A neutral Si vacancy (site 2 of 7) in Ge3Si7 in Cm (30-atom cell) was studied in LDA, where its mean outward displacement of first-shell atoms from the defect site equals -0.324 angstrom and its largest atomic shift in the host crystal equals 0.344 angstrom.
the (0 0 1) rock salt potassium fluoride surface (21.2 Å film) was studied in HSE06@PBE, where its calculated band gap Eg equals 7.18 eV. Experimentally, bulk KF (rocksalt, Fm-3m) has a band gap of 10.7 eV.
Within MACE-MPA-0 (machine-learned potential), monoclinic NiNbO4 in P2/c, no. 13 is found to have a volume per atom of 11.1 A^3/atom.
orthorhombic Ru2CoNi in Pmmm, no. 47 was studied in PBEsol, where its lattice parameter a equals 2.564 angstrom, its lattice constant b equals 3.610 angstrom, its lattice parameter c equals 5.117 angstrom, its mass per unit volume equals 11.21 g/cm³, its mean nearest-neighbour distance equals 2.547 angstrom and its shortest interatomic contact equals 2.539 angstrom.
Within LDA, monoclinic Ge8S4TeSe3 in Cm, no. 8 is found to have a volume per atom of 21.1 A^3/atom.
Within BLYP, the (1 1 1) copper surface (22.6 Å film) (remark: doubtful: it includes the strain energy of another functional's geometry) is found to have a γ_surf of 0.70 J/m^2. Experimentally, Cu (Fm-3m) has a mean surface energy of 1.72 J/m² (solid at melting point).
orthorhombic Cd2HgS3 in Cmc21, no. 36 was studied in PBEsol, where its mass per unit volume equals 5.766 g/cm³, its mean nearest-neighbour distance equals 2.528 angstrom, its lattice parameter a equals 12.42 angstrom, its lattice constant b equals 7.170 angstrom, its lattice parameter c equals 6.749 angstrom and its average distance between Cd and its 4 nearest neighbours equals 2.526 angstrom.
Within PBEsol, cubic Mg3ZnSe4 in P-43m, no. 215 is found to have a formation energy from the elements of -1.07 eV atom⁻¹.